DFT results

## V_O–NH complex near the a-SiO₂/a-InGaZnO₄ interface (model 2), in the amorphous InGaZnO₄, 2.3 Å away from interface 1
r2SCAN meta-GGA results
remark: one site in one model; the defect moves or rebonds away from this site; an unsure charge correction; a lower structure may be missing; not checked against measurements
NH binding energy Eb (vs. free radical, positive = bound, EF at a-InGaZnO₄ midgap): 2.09 eV
E_bind relative to a free NH radical (Fermi energy at the CBM of amorphous InGaZnO₄, positive for exothermic binding): 3.60 eV